| compound | space group | functional | E_f [eV per atom] |
|---|---|---|---|
| monoclinic Ag4PdSn | C2 | r²SCAN | -0.08 |